DFT results

CaHgPb (P63/mmc, No. 194); r2SCAN; Fermi-level density of states g(EF) in the presence of SOC 0.30 per eV per atom
La2Ir4ZnSn3 (P-4m2, No. 115), 119Sn Mössbauer spectrum; r2SCAN; average Mössbauer isomer shift (IS) referenced to CaSnO3 or SnO2 1.53 mm/s
Ti3ZnAl2 (Cmmm); r2SCAN; net spin moment 0.00 μB per atom
La2MnAuC (P4/mmm, No. 123); r2SCAN; plasma energy ħω_p 2.96 eV; RMS Fermi velocity 3.40 ×10⁵ m/s; resistivity–mean free path product (ρλ) 21.4 ×10⁻¹⁶ Ω m²; ωp,min 2.57 eV; maximum plasma frequency 3.14 eV; best-axis ρλ 19.7 ×10⁻¹⁶ Ω m²